Calculated properties

Formula  Symmetry  Theory  Remark  Formation energy [eV/atom]
Ti3Ir2CuGa2Al  Amm2  DFT-r2SCAN  -  -0.7
K₄Pd₂SO₅  Cm, monoclinic  DFT-r2SCAN  -  -0.9
Cr₂MoSi  Ama2, orthorhombic  BEEF-vdW  -  -0.3
AlGa₃O₄F₄  P6̄m2, hexagonal  SevenNet-0 (machine-learned potential)  -  -2.4
GeF₃  Fm3̄m, cubic  rSCAN  doubtful: it includes the strain energy of another functional's geometry  -2.4
La₅C  R3̄m, rhombohedral  optPBE-vdW  -  -0.1
Al₃PAs₂  I4̄m2, tetragonal  DFT-r2SCAN  -  -0.7
ScAl₂B₂N₅  Imm2, orthorhombic  DFT-PBEsol  -  -1.1
Fe₂CoPt₆Ni₃  C2/m, monoclinic  optPBE-vdW  -  -0.2
Ra4BiP3H4  R3m  PET-MAD-S 1.6 (machine-learned potential)  -  -0.6
TiSn₃S₃Se₅  P3m1, trigonal  optB88-vdW  -  -0.6
Nb₂Ti₂CN₃  P2/m, monoclinic  DFT-PBEsol  -  -1.3
ZrTiGe₂Si₂  C2, monoclinic  DFT-HSE06  doubtful: it includes the strain energy of another functional's geometry  -0.5
Hg₃Zn₂S₅  R3m, rhombohedral  DFT-PBEsol  -  -0.4
Cd₂ZnS₂Te  P3m1, trigonal  vdW-DF-cx  -  -0.5
ZrAuLi₂  Pmm2, orthorhombic  MS2  -  -0.2
cesium pentafluoroaluminate (Cs₂AlF₅)  P4/mmm, tetragonal  DFT-PBEsol  -  -3.3
ZrTeS₄  P2/m, monoclinic  r2SCAN+D3(BJ)  -  -0.9
BaCuSi2  R-3m  DFT (LDA)  -  -0.3
HfTaIr₄Zn₂  P4/mmm, tetragonal  DFT-HSE06  doubtful: it includes the strain energy of another functional's geometry  -0.8
MgCd₅Pt₄Au₂  I4/mmm, tetragonal  MS0  -  -0.3
H₂InI₃Br₂  P1, triclinic  PBEsol+D3(BJ)  -  -0.8
Sr₄Au₄Bi₃Sb  P4̄3m, cubic  r2SCAN+SOC  doubtful: it includes the strain energy of another functional's geometry  -0.8
VSnO₄  I4₁md, tetragonal  GAM  -  -1.7